DFT results

We ran DFT-r2SCAN on the (10-11) surface of La2RhGe3 (P6/mmm) and found that its γ_surf is 1.18 J/m2.
When orthorhombic lutetium orthoaluminate is calculated with DFT-r2SCAN, the formation enthalpy is -3.61 eV/atom.
We ran r²SCAN+rVV10 on AuBi (Pmma) and found that its mean energy for a set of vacant lattice sites is 0.39 eV.
We ran DFT-r2SCAN on U6Ni3Cu3Sb8 (C2) and found that its maximum local moment m_max is 2.39 Bohr magnetons, its magnetic polarization J is 0.40 T, its magnitude of the spin polarization at the Fermi level is 100 % and its magnetic energy difference ΔE = E_other − E_FM (lowest-energy other order) is 15 meV per magnetic atom.
We ran DFT-r2SCAN on PdAu (R-3m) (remark: on (01−12)) and found that its PZC (r2SCAN) is 0.68 V and its double-layer capacitance (r2SCAN) is 13.8 μF/cm².
When an As dopant on a Se site in Tl5Re6Se8Cl7 (R3c) is calculated with the study of a defect (r²SCAN+rVV10, against HSE06's band edges), the mid-gap defect formation energy in the most favourable chemical-potential limit is 0.50 eV.
When Zn15PdO16 (P1) is calculated with DFT-r2SCAN, the formation enthalpy is -1.50 eV/atom.
We ran DFT-r2SCAN on Y5Sn4 (Pnma) and found that its mass density is 5.97 g/cm^3, its decomposition energy (negative if stable) is -11 meV atom⁻¹, its E_coh is 4.63 eV/atom and its density of states at the Fermi energy is 0.47 per eV per atom.
We ran DFT-r2SCAN on Ti2BN (Cmcm) and found that its bulk modulus K is 241 GPa.
We ran r²SCAN, against HSE06's band edges on a Sr dopant on a La site in La2MgO4 (Cmce) and found that its acceptor level position above E_v is 0.75 eV and its ionization energy of the deepest defect level, measured from the nearer band edge is 0.75 eV.
We ran DFT-r2SCAN on MnTe8S6O29(SO3) (P1) and found that its formation enthalpy is -1.09 eV/atom.
When the (11-20) face of Ni2ScSbO6 (R3) is calculated with r²SCAN+U+rVV10 (remark: from the mean of two faces 0.3 eV apart), the electron affinity (semilocal DFT) is 3.95 eV and the semilocal IP is 7.41 eV.
We ran GW (G₀W₀@r²SCAN) on K2B4O5(OH)4·H2O (P-1) and found that its computed bandgap is 8.93 eV.
We ran DD-r²SCANH with spin-orbit coupling on MgCd2ZnSe4 (I-42m) and found that its computed bandgap is 2.57 eV.
We ran PBE0 on LiCa7Zr8(BO3)16 (P1) (remark: the magnetic order is undecided) and found that its maximum local moment m_max is 0.47 Bohr magnetons and its magnetic polarization J is 0.01 T.
We ran r²SCANh on Mg18Zn18TeSe17S18 (P3m1) and found that its net magnetization is 0.00 μ_B/atom.